Simulation summary

Task: estimate the DFT-r2SCAN result for Sc2Al3Ge (R-3m).
Answer: CIE 1976 lightness 83, CIE a* 0.00, b* 2 and metric chroma C*_ab 2

Task: estimate the DFT-r2SCAN result for Ge2Rh2Y (I4/mmm).
Answer: CIE 1976 lightness 75, CIE a* 2, b* 6 and metric chroma C*_ab 6